DFT results

## (31-42) twin interface in WC with the WC-type structure
DFT (PBEsol) results
remark: not checked against measurements
work of separation: 4.99 J m⁻²

## a free-standing (100) film of 2 cation layers cut from non-polar orthorhombic (Pbcn) Hf0.5Zr0.5O2, indexed on a 4.9 × 5.7 × 5.2 Å cell, Hf and Zr in alternate planes, bare
PBEsol on r2SCAN+rVV10 geometries results
remark: not checked against measurements; the film left that phase as it relaxed, and what it became depends on the search
slab energy in excess of the bulk crystal divided by the total area of both surfaces: 1.223 J m⁻²
energy with respect to the bulk monoclinic (P21/c) phase: 1278.4 meV per cation
absolute vacuum-level difference between the two surfaces: 0.00 eV